Relaxed structures from a DFT study of the etch step (*Ge)2(*GeH)Ge(SH) + HCl(g) → (*Ge)2(*GeH)GeCl + H2S(g) (HCl replacing SH) on Ge(100)-(2×1), with one SH and one H on each dimer, and every SH on the same side of the row

They can include metastable forms, forms that only their symmetry keeps from distorting, and reference structures, such as a clean host or a free molecule. Many lattices were held, and may come from another functional. Learned potentials proposed many of the starting structures, and made any amorphous part.

A slab (1 Cl, 56 Ge, 25 H and 4 S atoms), relaxed in r2SCAN+rVV10 with the first 32 atoms held:
86
Lattice="11.3135 0 0 0 11.3135 0 0 0 27.5" pbc="T T F"
H 3.677 0.849 6.008
H 9.332 0.846 6.002
H 4.809 1.98 6.006
H 10.468 1.982 6.001
H 0.847 3.673 6.001
H 6.505 3.678 6.008
H 1.982 4.81 6.002
H 7.637 4.81 6.006
H 3.674 6.501 6
H 9.333 6.506 6.008
H 4.812 7.637 6.001
H 10.465 7.64 6.005
H 0.85 9.334 6.009
H 6.503 9.33 6.001
H 1.98 10.467 6.006
H 7.641 10.466 6
Ge 2.828 0 6.938
Ge 8.485 0 6.938
Ge 0 2.828 6.938
Ge 5.657 2.828 6.938
Ge 2.828 5.657 6.938
Ge 8.485 5.657 6.938
Ge 0 8.485 6.938
Ge 5.657 8.485 6.938
Ge 1.414 1.414 8.353
Ge 7.071 1.414 8.353
Ge 4.243 4.243 8.353
Ge 9.899 4.243 8.353
Ge 1.414 7.071 8.353
Ge 7.071 7.071 8.353
Ge 4.243 9.899 8.353
Ge 9.899 9.899 8.353
Ge 11.291 0.021 9.765
Ge 8.507 2.806 9.763
Ge 2.807 2.852 9.765
Ge 0.023 5.633 9.762
Ge 5.632 5.68 9.763
Ge 2.848 8.466 9.763
Ge 8.466 8.505 9.766
Ge 5.677 11.293 9.761
Ge 4.239 1.412 11.097
Ge 7.069 4.241 11.092
Ge 9.907 7.071 11.097
Ge 1.412 9.898 11.101
Ge 9.898 1.413 11.262
Ge 1.415 4.244 11.264
Ge 4.24 7.074 11.261
Ge 7.071 9.902 11.254
Ge 5.665 2.819 12.465
Ge 8.49 5.649 12.459
Ge 0.014 8.471 12.478
Ge 2.829 11.312 12.47
Ge 11.31 2.832 12.723
Ge 2.817 5.671 12.73
Ge 5.643 8.502 12.715
Ge 8.481 11.312 12.72
Ge 1.484 1.338 14.021
Ge 6.992 1.477 14.03
Ge 4.299 4.155 14.006
Ge 9.829 4.324 14.029
Ge 7.149 7.015 13.994
Ge 9.978 9.823 14.006
Ge 4.157 9.979 14.035
Ge 1.338 7.148 14.069
Ge 6.218 5.097 15.203
Ge 5.141 0.511 15.306
Ge 3.361 2.283 15.285
Ge 7.986 3.322 15.289
Ge 10.785 6.169 15.321
Ge 9.015 7.959 15.272
Ge 2.309 9.016 15.32
Ge 0.524 10.785 15.289
H 5.511 0.15 16.759
H 8.309 2.993 16.761
H 11.114 5.787 16.776
H 2.689 8.687 16.774
S 11.254 0.192 17.329
Cl 5.712 5.653 17.289
S 8.417 8.731 17.297
S 2.695 2.83 17.362
H 3.824 3.506 17.651
H 7.839 7.582 17.693
H 10.66 10.348 17.68
H 1.912 5.224 18.292
H 3.324 6.528 18.301
S 2.083 6.456 18.802

A slab (1 Cl, 56 Ge, 25 H and 4 S atoms), relaxed in r2SCAN+rVV10 with the first 32 atoms held:
86
Lattice="11.3135 0 0 0 11.3135 0 0 0 27.5" pbc="T T F"
H 3.677 0.849 6.008
H 9.332 0.846 6.002
H 4.809 1.98 6.006
H 10.468 1.982 6.001
H 0.847 3.673 6.001
H 6.505 3.678 6.008
H 1.982 4.81 6.002
H 7.637 4.81 6.006
H 3.674 6.501 6
H 9.333 6.506 6.008
H 4.812 7.637 6.001
H 10.465 7.64 6.005
H 0.85 9.334 6.009
H 6.503 9.33 6.001
H 1.98 10.467 6.006
H 7.641 10.466 6
Ge 2.828 0 6.938
Ge 8.485 0 6.938
Ge 0 2.828 6.938
Ge 5.657 2.828 6.938
Ge 2.828 5.657 6.938
Ge 8.485 5.657 6.938
Ge 0 8.485 6.938
Ge 5.657 8.485 6.938
Ge 1.414 1.414 8.353
Ge 7.071 1.414 8.353
Ge 4.243 4.243 8.353
Ge 9.899 4.243 8.353
Ge 1.414 7.071 8.353
Ge 7.071 7.071 8.353
Ge 4.243 9.899 8.353
Ge 9.899 9.899 8.353
Ge 11.29 0.026 9.764
Ge 8.506 2.808 9.763
Ge 2.803 2.852 9.766
Ge 0.021 5.634 9.761
Ge 5.637 5.679 9.766
Ge 2.853 8.462 9.76
Ge 8.465 8.503 9.767
Ge 5.679 11.29 9.759
Ge 4.244 1.412 11.089
Ge 7.078 4.247 11.1
Ge 9.901 7.064 11.099
Ge 1.419 9.901 11.086
Ge 9.895 1.418 11.264
Ge 1.408 4.245 11.263
Ge 4.244 7.073 11.263
Ge 7.066 9.895 11.26
Ge 5.662 2.823 12.456
Ge 8.498 5.647 12.485
Ge 0.014 8.479 12.452
Ge 2.838 11.305 12.46
Ge 8.473 0.003 12.717
Ge 11.298 2.842 12.73
Ge 2.816 5.669 12.719
Ge 5.653 8.487 12.733
Ge 1.484 1.336 13.992
Ge 6.99 1.496 14.026
Ge 4.311 4.167 13.994
Ge 7.156 7 14.026
Ge 1.332 7.153 14.032
Ge 9.977 9.82 13.985
Ge 4.161 9.975 14.04
Ge 9.822 4.321 14.072
Ge 5.131 0.527 15.295
Ge 3.349 2.302 15.259
Ge 7.96 3.33 15.324
Ge 6.185 5.117 15.26
Ge 10.808 6.181 15.329
Ge 9.038 7.964 15.288
Ge 2.3 9.008 15.304
Ge 0.524 10.788 15.258
H 5.494 0.174 16.756
H 8.286 2.924 16.772
H 11.233 5.842 16.768
H 2.654 8.65 16.763
H 8.116 9.879 16.923
S 11.264 0.255 17.286
S 2.786 3.072 17.297
S 5.538 5.865 17.3
S 8.504 8.669 17.366
H 4.986 4.696 17.684
H 10.676 10.421 17.681
H 2.317 1.896 17.754
H 7.511 5.571 18.16
Cl 8.766 5.366 18.513

A slab (1 Cl, 56 Ge, 25 H and 4 S atoms), relaxed in r2SCAN+rVV10 with the first 32 atoms held:
86
Lattice="11.3135 0 0 0 11.3135 0 0 0 27.5" pbc="T T F"
H 3.677 0.849 6.008
H 9.332 0.846 6.002
H 4.809 1.98 6.006
H 10.468 1.982 6.001
H 0.847 3.673 6.001
H 6.505 3.678 6.008
H 1.982 4.81 6.002
H 7.637 4.81 6.006
H 3.674 6.501 6
H 9.333 6.506 6.008
H 4.812 7.637 6.001
H 10.465 7.64 6.005
H 0.85 9.334 6.009
H 6.503 9.33 6.001
H 1.98 10.467 6.006
H 7.641 10.466 6
Ge 2.828 0 6.938
Ge 8.485 0 6.938
Ge 0 2.828 6.938
Ge 5.657 2.828 6.938
Ge 2.828 5.657 6.938
Ge 8.485 5.657 6.938
Ge 0 8.485 6.938
Ge 5.657 8.485 6.938
Ge 1.414 1.414 8.353
Ge 7.071 1.414 8.353
Ge 4.243 4.243 8.353
Ge 9.899 4.243 8.353
Ge 1.414 7.071 8.353
Ge 7.071 7.071 8.353
Ge 4.243 9.899 8.353
Ge 9.899 9.899 8.353
Ge 11.29 0.026 9.764
Ge 8.51 2.804 9.76
Ge 2.804 2.851 9.767
Ge 0.023 5.633 9.761
Ge 5.635 5.68 9.764
Ge 2.85 8.465 9.762
Ge 8.464 8.504 9.767
Ge 5.676 11.293 9.76
Ge 4.239 1.411 11.096
Ge 7.077 4.241 11.09
Ge 9.904 7.066 11.095
Ge 1.417 9.904 11.092
Ge 9.901 1.42 11.267
Ge 1.41 4.243 11.268
Ge 4.24 7.071 11.261
Ge 7.067 9.9 11.258
Ge 5.662 2.826 12.454
Ge 8.505 5.636 12.467
Ge 0.012 8.479 12.455
Ge 2.831 11.309 12.473
Ge 8.476 0.005 12.716
Ge 11.31 2.835 12.741
Ge 2.821 5.664 12.727
Ge 5.648 8.49 12.721
Ge 1.492 1.339 14.029
Ge 6.994 1.499 14.019
Ge 4.322 4.166 14.006
Ge 7.153 6.991 13.989
Ge 1.333 7.156 14.035
Ge 9.982 9.828 13.988
Ge 4.155 9.966 14.039
Ge 9.819 4.317 14.067
Ge 5.144 0.513 15.283
Ge 3.383 2.292 15.282
Ge 7.955 3.335 15.321
Ge 6.19 5.133 15.266
Ge 10.796 6.187 15.32
Ge 9.017 7.963 15.26
Ge 2.292 9.012 15.313
Ge 0.514 10.792 15.287
H 5.513 0.162 16.745
H 8.294 2.92 16.763
H 11.204 5.85 16.768
H 2.663 8.64 16.764
H 7.907 9.785 16.903
H 2.3 3.899 17.178
H 6.194 6.998 17.241
S 11.212 0.179 17.322
S 5.523 5.828 17.321
S 8.413 8.619 17.348
S 3.017 2.793 17.44
H 10.441 10.41 17.556
H 7.491 5.351 18.245
Cl 8.758 5.271 18.583

A slab (1 Cl, 56 Ge, 25 H and 4 S atoms), relaxed in r2SCAN+rVV10 with the first 32 atoms held:
86
Lattice="11.3135 0 0 0 11.3135 0 0 0 27.5" pbc="T T F"
H 3.677 0.849 6.008
H 9.332 0.846 6.002
H 4.809 1.98 6.006
H 10.468 1.982 6.001
H 0.847 3.673 6.001
H 6.505 3.678 6.008
H 1.982 4.81 6.002
H 7.637 4.81 6.006
H 3.674 6.501 6
H 9.333 6.506 6.008
H 4.812 7.637 6.001
H 10.465 7.64 6.005
H 0.85 9.334 6.009
H 6.503 9.33 6.001
H 1.98 10.467 6.006
H 7.641 10.466 6
Ge 2.828 0 6.938
Ge 8.485 0 6.938
Ge 0 2.828 6.938
Ge 5.657 2.828 6.938
Ge 2.828 5.657 6.938
Ge 8.485 5.657 6.938
Ge 0 8.485 6.938
Ge 5.657 8.485 6.938
Ge 1.414 1.414 8.353
Ge 7.071 1.414 8.353
Ge 4.243 4.243 8.353
Ge 9.899 4.243 8.353
Ge 1.414 7.071 8.353
Ge 7.071 7.071 8.353
Ge 4.243 9.899 8.353
Ge 9.899 9.899 8.353
Ge 11.29 0.024 9.764
Ge 8.505 2.81 9.763
Ge 2.803 2.853 9.766
Ge 0.02 5.636 9.76
Ge 5.635 5.681 9.765
Ge 2.85 8.465 9.761
Ge 8.464 8.504 9.767
Ge 5.678 11.29 9.759
Ge 4.243 1.412 11.089
Ge 7.076 4.249 11.099
Ge 9.901 7.068 11.1
Ge 1.415 9.9 11.092
Ge 9.894 1.418 11.26
Ge 1.406 4.247 11.261
Ge 4.243 7.076 11.261
Ge 7.066 9.898 11.261
Ge 5.665 2.82 12.454
Ge 8.497 5.651 12.481
Ge 0.01 8.481 12.462
Ge 2.838 11.306 12.46
Ge 8.475 0.004 12.717
Ge 11.299 2.84 12.725
Ge 2.815 5.672 12.716
Ge 5.65 8.49 12.732
Ge 1.485 1.339 13.988
Ge 6.988 1.491 14.028
Ge 4.309 4.166 13.984
Ge 7.157 7.006 14.024
Ge 1.336 7.155 14.04
Ge 9.971 9.825 13.996
Ge 4.159 9.978 14.042
Ge 9.822 4.32 14.059
Ge 6.188 5.113 15.241
Ge 5.131 0.525 15.301
Ge 3.353 2.302 15.253
Ge 7.963 3.328 15.312
Ge 10.809 6.174 15.323
Ge 9.043 7.961 15.288
Ge 2.296 9.017 15.309
Ge 0.521 10.8 15.263
H 5.486 0.181 16.764
H 8.296 2.936 16.762
H 11.19 5.834 16.776
H 2.653 8.662 16.768
S 11.289 0.298 17.283
S 2.793 3.09 17.287
S 5.535 5.847 17.291
S 8.553 8.77 17.327
H 4.943 4.689 17.651
H 10.644 10.494 17.677
H 2.378 1.907 17.776
H 8.63 7.577 17.954
H 7.382 5.436 18.232
Cl 8.608 5.242 18.716

A slab (1 Cl, 56 Ge, 23 H and 3 S atoms), relaxed in r2SCAN+rVV10 with the first 32 atoms held:
83
Lattice="11.3135 0 0 0 11.3135 0 0 0 27.5" pbc="T T F"
H 3.677 0.849 6.008
H 9.332 0.846 6.002
H 4.809 1.98 6.006
H 10.468 1.982 6.001
H 0.847 3.673 6.001
H 6.505 3.678 6.008
H 1.982 4.81 6.002
H 7.637 4.81 6.006
H 3.674 6.501 6
H 9.333 6.506 6.008
H 4.812 7.637 6.001
H 10.465 7.64 6.005
H 0.85 9.334 6.009
H 6.503 9.33 6.001
H 1.98 10.467 6.006
H 7.641 10.466 6
Ge 2.828 0 6.938
Ge 8.485 0 6.938
Ge 0 2.828 6.938
Ge 5.657 2.828 6.938
Ge 2.828 5.657 6.938
Ge 8.485 5.657 6.938
Ge 0 8.485 6.938
Ge 5.657 8.485 6.938
Ge 1.414 1.414 8.353
Ge 7.071 1.414 8.353
Ge 4.243 4.243 8.353
Ge 9.899 4.243 8.353
Ge 1.414 7.071 8.353
Ge 7.071 7.071 8.353
Ge 4.243 9.899 8.353
Ge 9.899 9.899 8.353
Ge 11.292 0.022 9.765
Ge 8.509 2.805 9.762
Ge 2.806 2.851 9.767
Ge 0.022 5.634 9.761
Ge 5.634 5.68 9.764
Ge 2.848 8.466 9.762
Ge 8.464 8.506 9.766
Ge 5.677 11.294 9.76
Ge 4.242 1.412 11.098
Ge 7.072 4.241 11.093
Ge 9.903 7.069 11.095
Ge 1.415 9.9 11.099
Ge 9.9 1.415 11.264
Ge 1.411 4.243 11.263
Ge 4.238 7.073 11.26
Ge 7.067 9.903 11.257
Ge 5.666 2.82 12.466
Ge 8.493 5.647 12.463
Ge 0.008 8.477 12.466
Ge 2.835 11.306 12.473
Ge 8.475 0.005 12.72
Ge 11.311 2.831 12.73
Ge 2.814 5.67 12.722
Ge 5.641 8.5 12.72
Ge 1.491 1.335 14.018
Ge 6.988 1.482 14.039
Ge 4.3 4.163 13.996
Ge 9.828 4.323 14.038
Ge 7.149 7.014 13.994
Ge 1.334 7.153 14.046
Ge 9.975 9.827 13.999
Ge 4.163 9.981 14.05
Ge 6.209 5.106 15.21
Ge 5.13 0.527 15.319
Ge 3.349 2.309 15.286
Ge 7.978 3.333 15.296
Ge 10.789 6.181 15.313
Ge 9.012 7.966 15.268
Ge 2.303 9.008 15.312
Ge 0.521 10.786 15.283
H 5.505 0.161 16.77
H 8.306 3.006 16.767
H 11.147 5.818 16.769
H 2.668 8.635 16.764
S 11.255 0.211 17.319
S 2.621 2.954 17.307
Cl 5.673 5.665 17.28
S 8.406 8.74 17.29
H 3.655 3.791 17.518
H 7.823 7.595 17.688
H 10.629 10.385 17.672
